Simulation summary

[DFT (LDA)] GaAlN2 in P3m1, (11-20) surface, 7.8 Å film: mean nearest-neighbour (NN) spacing = 1.848 Å, height difference between the highest and lowest nuclei in the film = 6.329 Å, min. internuclear distance = 1.785 Å
[DFT (r2SCAN)] rock-salt SrSe in Fm-3m, (110) surface, 13.2 Å film: mean nearest-neighbour (NN) spacing = 3.055 Å, height difference between the highest and lowest nuclei in the film = 11.09 Å, min. internuclear distance = 3.006 Å
[DFT-PBE] ordered Ga₀.₅Al₀.₅P in R3m, No. 160, (11-20) face, film thickness 7.8 Å: mean nearest-neighbour (NN) spacing = 2.353 Å, height difference between the highest and lowest nuclei in the film = 6.257 Å, min. internuclear distance = 2.342 Å
[DFT-PBEsol] wurtzite CdTe in P6₃mc, No. 186, (10-10) face, film thickness 7.9 Å: mean nearest-neighbour (NN) spacing = 2.753 Å, height difference between the highest and lowest nuclei in the film = 5.881 Å, min. internuclear distance = 2.711 Å
[DFT-PBEsol] Al₂O₃ in R-3, No. 148, (11-20) face, film thickness 7.2 Å: mean nearest-neighbour (NN) spacing = 1.817 Å, height difference between the highest and lowest nuclei in the film = 6.696 Å, min. internuclear distance = 1.726 Å
[DFT-PBE] CaZrBi₂ in R-3m, No. 166, (11-20) face, film thickness 6.5 Å: mean nearest-neighbour (NN) spacing = 3.027 Å, height difference between the highest and lowest nuclei in the film = 4.868 Å, min. internuclear distance = 2.942 Å
[DFT-PBEsol] CSi2 in P-3m1, (10-10) surface, 8.3 Å film: mean nearest-neighbour (NN) spacing = 1.873 Å, height difference between the highest and lowest nuclei in the film = 8.715 Å, min. internuclear distance = 1.821 Å
[DFT (LDA)] Cu₂NI in I-4m2, No. 119, (100) face, film thickness 7.1 Å: mean nearest-neighbour (NN) spacing = 1.982 Å, height difference between the highest and lowest nuclei in the film = 6.885 Å, min. internuclear distance = 1.775 Å
[PBE+D3(BJ)] TaSnSe₄ in P2/m, No. 10, sheet, 2-layer stack: mean nearest-neighbour (NN) spacing = 2.609 Å, z_max − z_min of the atomic positions = 9.105 Å, mean interlayer distance = 5.939 Å
[DFT-PBEsol] Ni₃Sn₂Sb₂ in C2/m, No. 12, (001) face, film thickness 10.2 Å: mean nearest-neighbour (NN) spacing = 2.542 Å, height difference between the highest and lowest nuclei in the film = 8.331 Å, min. internuclear distance = 2.449 Å
[DFT-PBE] CoFe in P-6m2, No. 187, (11-20) face, film thickness 6.2 Å (remark: doubtful): mean nearest-neighbour (NN) spacing = 2.348 Å, height difference between the highest and lowest nuclei in the film = 4.726 Å, min. internuclear distance = 2.313 Å
[DFT-PBE] Cu₂Al₃ in P-3m1, No. 164, (10-10) face, film thickness 10.8 Å: mean nearest-neighbour (NN) spacing = 2.481 Å, height difference between the highest and lowest nuclei in the film = 9.636 Å, min. internuclear distance = 2.456 Å